## (11-20)-oriented Ba8La15O32Rh surface (R-3m)
r2SCAN results
remark: may be polar
surface energy: 0.93 J/m2

## (010)-oriented Bi7Br8Rh surface (P21/c)
r2SCAN+rVV10 results
surface energy: 0.15 J/m2

## (110)-oriented O32Sn7TaW8 surface (P1)
r2SCAN results
surface energy: 0.48 J/m2

## (10-11)-oriented SSc4Se3 surface (P-3m1)
r2SCAN results
surface energy: 0.94 J/m2

## Gd3Pd2Tl3 (P-62m), (20-21) surface
r2SCAN results
surface energy: 0.97 J/m2

## (310)-oriented K3NbTe4 surface (I-43m)
r2SCAN+rVV10 results
surface energy: 0.36 J/m2

## (10-11)-oriented InNTi2 MAX phase surface
r2SCAN results
surface energy: 1.69 J/m2

## (501)-oriented Cu2In2MgS5 surface (C2221)
r2SCAN+rVV10 results
surface energy: 0.72 J/m2

## (211)-oriented Co4Pt5 surface (I4/mmm)
r2SCAN results
surface energy: 2.03 J/m2

## (12-1)-oriented Ga8Gd7O24Tm surface (Cm)
r2SCAN results
surface energy: 1.41 J/m2

## AgAsO3 (R-3), (0001) surface
r2SCAN results
surface energy: 0.54 J/m2

## (01-12)-oriented delafossite CuO2Y surface (R-3m)
r2SCAN+rVV10 results
surface energy: 0.95 J/m2

## (100)-oriented BNbO4 surface (I-4)
r2SCAN results
surface energy: 0.35 J/m2

## (121)-oriented AuGaSr surface (Imm2)
r2SCAN+rVV10 results
surface energy: 0.94 J/m2

## (101)-oriented As2Zr surface (Pnma)
r2SCAN results
surface energy: 1.09 J/m2

## (010)-oriented AgBaLaTe3 surface (Cmcm)
r2SCAN results
surface energy: 0.42 J/m2